Formula, System, Method, Remark, (+/0) thermodynamic transition level above the valence band edge [eV], (+/0) thermodynamic transition level below the conduction band edge [eV]
β-Ga₂O₃, "point defect Se_O, O site with Ga coordination number 3 and average bond distance 1.91 Å, supercell moment 1 μB for charge +1, 0 μB for charge 0", HSE06, one charge is never the lowest (negative U), 1.44, 2.77